DFT results

the reaction SiCl2I* → SiClI* + Cl* on Si-terminated tetragonal MoSi2(112) by harmonic transition-state theory on r²SCAN+rVV10//rev-vdW-DF2 (remark: the same calculation in rev-vdW-DF2 missed its lab check on barriers; the saddle has no imaginary mode on a rigid slab) → log10 of the forward rate coefficient in s⁻¹ at 200 °C 10.5, log10 of the forward rate coefficient in s⁻¹ at 300 °C 10.8, log10 of the forward rate coefficient in s⁻¹ at 400 °C 11.1, log10(k$_{rev}$/s⁻¹) at 300 °C, per site at unit coverages 7.1
the reaction Al(CH3CH(CH2)CH3)2Cl* → Al(CH3CH(CH2)CH3)Cl* + CH3CH(CH2)CH3* on Al/Rh-terminated RhAl(110) by harmonic transition-state theory on optB88-vdW//rev-vdW-DF2 (remark: the same calculation in rev-vdW-DF2 missed its lab check on barriers; an adsorbate has partly split) → log10 of the forward rate coefficient in s⁻¹ at 200 °C 6.7, log10 of the forward rate coefficient in s⁻¹ at 300 °C 7.8, log10 of the forward rate coefficient in s⁻¹ at 400 °C 8.5
the reaction NbI* + H* → Nb* + HI* on Si-terminated NbSi2(10-12) by harmonic transition-state theory on optB88-vdW//rev-vdW-DF2 (remark: the same calculation in rev-vdW-DF2 missed its lab check on barriers) → log10 of the forward rate constant in s⁻¹ at 200 °C, per site at unit coverages -13.2, log10 of the forward rate constant in s⁻¹ at 300 °C, per site at unit coverages -8.5, log10 of the forward rate constant in s⁻¹ at 400 °C, per site at unit coverages -5.2
reaction chain-C6* → 2 CCC* on Al/Co-terminated CoAl(110), chain-C6: a chain of bare carbon atoms by harmonic transition-state theory on optB88-vdW//rev-vdW-DF2 (remark: the same calculation in rev-vdW-DF2 missed its lab check on barriers) → log10 of the forward rate coefficient in s⁻¹ at 200 °C -6.6, log10 of the forward rate coefficient in s⁻¹ at 300 °C -3.4, log10 of the forward rate coefficient in s⁻¹ at 400 °C -1.1
reaction Sc(CH3NC(CH3)NCH2)(Me-amd)* → Sc(Me-amd)* + CH3NC(CH3)NCH2* on Sc/Si-terminated ScSi(010) (axes c < a < b), Me-amd: N,N'-dimethylacetamidinate by harmonic transition-state theory on optB88-vdW//rev-vdW-DF2 (remark: the same calculation in rev-vdW-DF2 missed its lab check on barriers; the program warned about an electronic state) → log10 of the forward rate coefficient in s⁻¹ at 200 °C -9.4, log10 of the forward rate coefficient in s⁻¹ at 300 °C -5.6, log10 of the forward rate coefficient in s⁻¹ at 400 °C -2.9, log10(k$_{rev}$/s⁻¹) at 300 °C, per site at unit coverages 8.9
the reaction tmm* → CH2C(CH)CH2* + H* on Mo(111), tmm: trimethylenemethane by harmonic transition-state theory on r²SCAN+rVV10//rev-vdW-DF2 (remark: the same calculation in rev-vdW-DF2 missed its lab check on barriers) → log10 of the forward rate coefficient in s⁻¹ at 200 °C 4.4, log10 of the forward rate coefficient in s⁻¹ at 300 °C 5.9, log10 of the forward rate coefficient in s⁻¹ at 400 °C 6.9, log10(k$_{rev}$/s⁻¹) at 300 °C, per site at unit coverages 4.7
Ru(10$\bar{1}$5): NCCN* → 2 CN* by harmonic transition-state theory on optB88-vdW//rev-vdW-DF2 (remark: the same calculation in rev-vdW-DF2 missed its lab check on barriers) → log10 of the forward rate coefficient in s⁻¹ at 200 °C 11.8, log10 of the forward rate coefficient in s⁻¹ at 300 °C 12.1, log10 of the forward rate coefficient in s⁻¹ at 400 °C 12.4, log10(k$_{rev}$/s⁻¹) at 300 °C, per site at unit coverages -5.5
surface step NH* + O* → OH* + N* over Si-terminated CoSi$_{2}$(111) by harmonic transition-state theory on rev-vdW-DF2 (remark: this method missed its lab check on barriers) → log10 of the forward rate constant in s⁻¹ at 200 °C, per site at unit coverages 8.0, log10 of the forward rate constant in s⁻¹ at 300 °C, per site at unit coverages 8.9, log10 of the forward rate constant in s⁻¹ at 400 °C, per site at unit coverages 9.5